Calculated properties

Compound; Symmetry; System; Method; Change in net magnetic moment per vacancy [μB]
NiGe(OH)6; P21, No. 4; neutral O vacancy (V(O)); r2SCAN+U; 0.00
Ca3YSc8O16; Pm, No. 6; neutral O vacancy (V(O)); r2SCAN; 0.00
LiAgIn2Se4; P2/m, No. 10; neutral In vacancy (V(In)); r2SCAN+rVV10; 0.00
MgSi(BO3)2; R-3, No. 148; neutral O vacancy (V(O)); r2SCAN; 0.00
YRh3Be; Pm-3m, No. 221; neutral Y vacancy (V(Y)); r2SCAN; 0.00
cobalt blue (CoAl2O4); -; neutral O vacancy (V(O)); r2SCAN+U+rVV10; 0.00
CdZnGe2As4; I-4, No. 82; neutral Cd vacancy (V(Cd)); r2SCAN; 0.00
Ti25Mo5N29; P4/m; neutral N vacancy; r2SCAN; 0.00